{"compound": "TiPdAl", "space_group": "P63/mmc", "system": "(10-11) surface, ending in Pd over Ti and, on the other side, ending in Al over Ti", "method": "r2SCAN meta-GGA", "mean surface energy [J/m²]": 1.99, "mean tensile surface stress averaged over directions [N/m]": 1.5}
{"compound": "Ca-Zn-In compound Ca5Zn2In", "space_group": "I4/mcm, No. 140", "system": "(101)-oriented surface, terminated by Ca over Ca and Zn and, on the other side, terminated by Ca over Zn", "method": "r2SCAN meta-GGA", "mean surface energy [J/m²]": 0.73, "mean tensile surface stress averaged over directions [N/m]": 0.5}